Task: estimate the PET-OMat-S (machine-learned potential) result for gamma′-TaCo3 (311) (6.5 Å thick film).
Answer: E_surf 2.8 J m-2